First-principles data

## monoclinic hafnium(IV) oxide, Al_Hf–Si_Hf, charge 0, spin 1/2, about C1 symmetry, nucleus: O with 1 O at 2.13 Å and 3 Hf at 2.14 to 2.20 Å, with the most spin
r2SCAN on HSE06 geometries results
remark: a lower, rearranged state exists; in a test radical the isotropic part was over 25% off the all-electron value
¹⁷O isotropic hyperfine coupling constant: -106 MHz
anisotropic ¹⁷O hyperfine coupling constant b (A∥ = a + 2b): -88.3 MHz

## theta-aluminum(III) oxide, Hf_Al–N_O, charge -1, spin 1/2, on the Al site with 6 O at a mean 1.93 Å and the O site with 4 Al at a mean 1.93 Å, about Cs symmetry, nucleus: O with 3 Al at 1.77 to 1.86 Å, 3.4 Å from the atom with the most spin
PBEsol on HSE06 geometries results
¹⁷O isotropic hyperfine coupling constant: -41.0 MHz
anisotropic ¹⁷O hyperfine coupling constant b (A∥ = a + 2b): -3.25 MHz
C_Q(¹⁷O): 2.74 MHz
Voronoi spin population of the atom: 0.050 electrons